Within HSE06, a freestanding sheet of Sb2 Se2 Te1 (R-3m, rhombohedral) (2 layers) is found to have a calculated minimum direct band gap of 0.901 eV.
Within PET-OMat-S (machine-learned potential), a Bi atom occupying a Sn lattice site (BiSn) in Se6 Sn2 Ti1 (P-3m1, trigonal) (1 in 8) (remark: doubtful: it includes the strain energy of another functional's geometry) is found to have an energy of substitution of 1.0 eV.
B27 TiSi(010) surface (9.1 Å film) was studied in PBEsol, where its γ_surf equals 2.2 J/m2.
Within SevenNet-l3i5 (machine-learned potential), neutral Mo on the Ta site (MoTa) in Mo3 N4 Ta1 (P-6m2, hexagonal) (32-atom cell, from the pure elements) is found to have a ΔEf of 0.4 eV.
Within HSEsol, Ge2 S5 Sc2 (P-3m1, trigonal) is found to have a calculated widest DOS gap near the Fermi level EF of 1.331 eV and a calculated energy separation between the highest filled and lowest empty states of 1.331 eV.
Cs2 F6 In1 Sc1(110) surface (Fm-3m, cubic) (13.4 Å film) was studied in PET-MAD-S 1.6 (machine-learned potential), where its γ_surf equals 0.1 J/m2.
Within rVV10, a freestanding sheet of 3R-MoSe2 (R3m, rhombohedral) (1 layer) is found to have a hole effective mass (harmonic mean over directions) of 0.669 m_0.
Within r2SCAN, Ge1 Si1 W1(010) surface (Fmm2, orthorhombic) (20.9 Å film) is found to have a D(E) averaged from about 0.2 eV below to about 0.2 eV above EF of 0.400 states/eV per atom.
A (10-10) surface slab of Au1 S1 (about 10 Å thick) was studied in revPBE, where its electron work function equals 5.5 eV.
Mg2 S1 Se1(11-20) surface (R-3m, rhombohedral) (9.4 Å film) was studied in PBEsol, where its E_vac − E_VBM equals 4.9 eV.
Within HSE06, a freestanding sheet of Bi1 In1 Se2 Te1 (R3m, rhombohedral) (2 layers) is found to have a calculated minimum direct band gap of 0.815 eV.
Within PBEsol, a (001) surface slab of C1 Hf1 (about 12 Å thick, with W for the outermost Hf) is found to have a mean nearest-neighbor separation of 2.160 Å, a z_max − z_min of the atomic positions of 9.086 Å and a nearest-neighbor distance between a substituted site and the rest of the film of 1.989 Å.
Within PBE, Al2 N1 P1(11-20) surface (R3m, rhombohedral) (5.2 Å film) is found to have an E_vac − E_VBM of 5.2 eV.
Within r2SCAN, Si1 Sn1 (R3m, rhombohedral) is found to have a D(E) averaged from about 0.4 eV below to about 0.4 eV above EF of 0.085 states/eV per atom.
Within HSE06, the (11-20) surface of GaAlPSb (P3m1) (12.3 Å film) is found to have a CBM depth below vacuum of 3.7 eV.
Within PBEsol, Ge1 N2 Sn1(010) surface (Ima2, orthorhombic) (11.5 Å film) is found to have a CBM depth below vacuum of 3.9 eV.